Simulation summary

Compound, Space group, Functional, Remark, CsVN2–KVN2 mixing energy (Fd-3m endmembers as reference) [meV/atom]
tetragonal CsK3V4N8, "P-4m2, tetragonal", OFR2, doubtful: the cell and its end members may not have kept one structure, -1.829